Calculated properties

According to HSE06 ΔSCF on r2SCAN geometries, the Cd–vacancy complex (Cd(Ga)–V(N)) in hexagonal GaN (charge 0, atom: Cd with 3 N at 2.24 Å and 3 Ga at 2.84 to 2.87 Å, part of the defect) (remark: such values missed their lab check, which had only other elements) has a core-level Cd 3d binding-energy shift (relative to Cd on Ga's site at charge -1) of 1.12 eV.